Calculated properties

Formula, Symmetry, System, Method, Remark, Result
ordered TiSi0.75Ge0.25Se, I-42m, -, PBEsol, -, elastic stiffness c44 93.22 GPa; isotropic Poisson ratio (VRH) 0.210; polycrystalline longitudinal sound velocity 6.431 km s⁻¹; S-wave velocity of the polycrystalline material 3.896 km s⁻¹; Debye temperature ΘD from the average sound velocity 509.5 K
TiNb2Cr, P4/mmm, -, MACE-MPA-0 (machine-learned potential), -, cell volume per atom 16.3 Å^3/atom
chromium tantalum arsenide CrTaAs2, P-3m1, -, SevenNet-0 (machine-learned potential), doubtful: it relaxed to a cell whose proportions differ from the given one's by over 8%, G_VRH 35.40 GPa; Young's modulus (Voigt–Reuss–Hill average) 95.02 GPa; elastic stiffness c11 109.6 GPa; elastic stiffness c12 77.21 GPa; elastic stiffness c13 113.5 GPa; elastic stiffness c33 196.6 GPa
YV2Ga2, I4/mmm, at 20 GPa, r²SCAN+SOC, -, cell volume per atom 15.3 Å^3/atom
HgNa2S3SeSi, Cm, using the Ag2HgSiS3Se cell parameters, evGW0@PBEsol, -, calculated lowest direct bandgap 3.008 eV
Pt-Ag-Ga compound Pt2AgGa2, P-3m1, -, PBEsol, -, bulk modulus K 152 GPa
Hf-Ni compound HfNi4, I4/m, -, r2SCAN, -, cell volume per atom 12.3 Å^3/atom
BaMg2Ag4, I4/mmm, -, LDA, -, cell volume per atom 20.6 Å^3/atom
francium zinc fluoride Fr2ZnF5, P4/mmm, +1% [110] uniaxial strain, PBEsol, "doubtful: the average over energy may be far from the value at the Fermi level itself, and can even change the other way", density of states within about 0.2 eV of the Fermi energy 0.890 states/eV per atom
CN3Ti2V2, Cmmm, -, r2SCAN, -, formation energy from the elements -1.40 eV/atom
barium gallium aluminum selenide BaGaAlSe4, P4/nbm, -, PBEsol, -, calculated lowest direct bandgap 2.087 eV
SnGeSSe, R3m, -, r²SCAN+rVV10, -, effective mass of electrons 0.29 m0